We ran DFT-r2SCAN on near-interfacial V_O defect containing 2 added H atoms, m-HfO2(001) on a-SiO2 (0.2 Å into the monoclinic HfO2 from interface 1) (remark: one site in one model; the defect moves or rebonds away from this site; the passivant doesn't stay bonded at the defect; not checked against measurements) and found that its binding energy (positive if bound) relative to 2 separate atoms of interstitial H 3.2 Å into the amorphous SiO2 (Fermi level at the VBM of monoclinic HfO2) is -1.21 eV and its binding energy (positive if bound) relative to 2 separate atoms of interstitial H 3.2 Å into the amorphous SiO2 (Fermi level at mid-gap of monoclinic HfO2) is -1.21 eV.